## V3Zr2CsO12 (space group R-3c), temperature: 800
PET-OMAD corrected by PBEsol, by classical dynamics results
mean linear thermal expansion from 300 K to 800 K in dynamics under a potential corrected by DFT: -1.3 10⁻⁶/K